[WC] ZrPbO₄ (1 1 0) (I4₁/a), 3.7 Å film: calculated direct gap E_g,dir = 1.165 eV
[rMS-RPBEl] Rb₂SrSn₂Se₄ (0 1 0) (C2/m), 8.4 Å film: calculated energy band gap = 1.45 eV
[HSE06] HfCu₂Al (P6₃/mmc), neutral Al-on-Hf antisite (Al_Hf), 32-atom cell: N(E) within ~0.4 eV of E_F = 0.292 states/eV per atom
[GFN1-xTB (tight binding)] Ge6C (C2/m), Sb substituting for Ge (site 5 of 6), 1 in 24: N(E) within ~0.4 eV of E_F = 0.196 states/eV per atom